Calculated properties

Within DFT (r2SCAN), interstitial H in InGaN2 (I-42d) is found to have a ΔV_rel(H_i) of 7.6 Å^3 and a M_tot(host cell + one H atom) − M_tot(host cell) of 0.00 μ_B. H at an interstitial site in Cd2ZnBeTe4 (I-4, #82) was studied in DFT-PBEsol, where its ΔV_rel(H_i) equals 1.4 Å^3 and its M_tot(host cell + one H atom) − M_tot(host cell) equals 0.00 μ_B.